First-principles data

barium titanium oxide (No. 38)
functional: DFT-PBEsol
heat of formation: -3.22 eV/atom
lab value: BaTiO3 (P4mm): formation enthalpy = -1659.8 kJ/mol (298 K)

GeSi<sub>3</sub> (No. 115)
functional: DFT-PBE
calculated E<sub>gap</sub>: 0.39 eV